DFT results

With DFT (PBEsol), we obtain for orthorhombic Sr2Al3 in Fdd2 (remark: without LO-TO splitting) an ω_max(Γ) of 324 cm-1. With PET-OMat-S (machine-learned potential), we obtain for tetragonal zinc silicon nitride in I-42d a single-crystal elastic constant C44 of 163.5 GPa, a ν_VRH of 0.248, a vL (polycrystal) of 8.451 km/s, a transverse elastic wave velocity in the polycrystal of 4.893 km/s and a Debye temperature ΘD from the average sound velocity of 737.8 K. With DFT (PBEsol), we obtain for tetragonal La4Ga2O in I4/mmm a ΔHf of -1.10 eV atom⁻¹. With r2SCAN+D3(BJ), we obtain for monoclinic GeBiTe2Se in C2 (+1% biaxial strain in the (001) plane) a lowest optical phonon frequency at Γ (imaginary shown as negative) of 25.56 cm-1. Calculations on tetragonal Sr2MoWO8 in I-4 with r2SCAN meta-GGA (remark: doubtful) yield an average electron effective mass of 3.80 m₀. Calculations on tetragonal Ba2AuSb in P4/mmm with AM05 (remark: without LO-TO splitting) yield an ω_max(Γ) of 116 cm-1. Calculations on cubic Pt3InC in Pm-3m with r2SCAN meta-GGA yield a density of electronic states g(E) within roughly 0.2 eV on either side of the Fermi level of 0.441 states/eV per atom. Calculations on orthorhombic Sc6AlN7 in Immm with optB86b-vdW (remark: doubtful: the gap is so narrow that the bands may be crossed or inverted) yield a calculated direct band gap of 0.458 eV. Calculations on tetragonal BeMg2CdTe4 in P-42m with DFT (PBEsol) yield a volume per atom of 30.4 Å^3/atom. With r2SCAN meta-GGA, we obtain for trigonal SrIr2O6 in P-31m (+5.4% shear strain between [11-20] and [1-100]) a density of electronic states g(E) within roughly 0.2 eV on either side of the Fermi level of 0.506 states/eV per atom, a spin polarisation in the vicinity of the Fermi level of 50.76 % and a max. atomic spin moment ms of 0.486 μ_B. Calculations on tetragonal SrPdAuSi2 in I-4m2 (+2.4% uniaxial strain along [110], other dimensions held) with HSE06 hybrid DFT yield a density of electronic states g(E) within roughly 0.2 eV on either side of the Fermi level of 0.344 states/eV per atom, an E_strained − E_unstrained of 4.861 meV per atom and a uniaxial stress (tension positive) of 3.272 GPa. Calculations on tetragonal BaGaInS4 in P4/nbm (on the lattice of SrGaInS4) with r2SCAN meta-GGA (remark: without LO-TO splitting) yield an ω_max(Γ) of 383 cm-1. With HSE06 hybrid DFT, we obtain for orthorhombic BeZnTe2 in Pmn21 (+2.4% uniaxial strain along [001]) a calculated band gap of 2.72 eV. With PBE0, we obtain for trigonal MgHgZn2Te4 in P3m1 a volume per atom of 31.7 Å^3/atom. Calculations on WCrN in P4/nmm with RPA@r2SCAN yield a ΔHf of -0.17 eV atom⁻¹. Calculations on BeGePAs in I212121 with r2SCAN meta-GGA yield an average electron effective mass of 0.33 m₀.